compound & symmetry & system & functional & average outward relaxation of the first-neighbor shell around the defect [angstrom] & largest displacement of a host atom [angstrom] \\
\hline
Ag4CaLaMg2 & R-3m, rhombohedral & neutral Ag_{Ca} center, 32 atoms/cell & r2SCAN & -0.254 & 0.726 \\
Mg2FeGa3 & P63/mmc & neutral Ga-on-Fe antisite, 36-atom cell & r2SCAN & 0.116 & 0.122 \\
Cu9In2Mg & C2/m, monoclinic & neutral V_{Cu} center (site 2 of 3), 36 atoms/cell & r2SCAN & -0.096 & 0.172 \\
Mo3N4V & P-6m2, hexagonal & neutral v_{N} center (next to 3 Mo and 3 V), 32 atoms/cell & r2SCAN & 0.033 & 0.102 \\